Computed values

[r2SCAN] ordered ZrGe1.5Si0.5 in Pmma: r2SCAN resistivity of a square wire of width 8 nm at 300 K, including any spin-orbit correction = 37.5 uOhm cm, electron Drude lifetime τ_D at T = 300 K from r2SCAN, with spin–orbit correction if any = 16.5 fs, phonon-limited resistivity at 77 K from the Ziman formula (r2SCAN, including any spin-orbit correction) = 2.52 uOhm cm, unscreened plasma frequency (r2SCAN, spin-orbit corrected where applicable) = 3.68 eV, d ln ρ_e-ph/dT at T = 300 K (r2SCAN, SOC-corrected where applicable) = 0.381 % per K, maximum-to-minimum directional resistivity ratio = 3.78